formula	system	method	smallest-magnitude principal value of the ¹⁴N hyperfine tensor [MHz]	intermediate-magnitude principal value of the ¹⁴N hyperfine tensor [MHz]	¹⁴N HFC tensor principal value of greatest magnitude [MHz]	core-polarization correction to the ¹⁴N Fermi-contact hyperfine coupling [MHz]
wurtzite AlN	B-Be pair (B(Al)–Be(Al)), charge 0, spin 1/2, about C1 symmetry, nucleus: N with 4 Al at 1.87 to 1.90 Å, 2.93 Å from the atom with the most spin	HSE	0.47	0.47	4.78	-1.26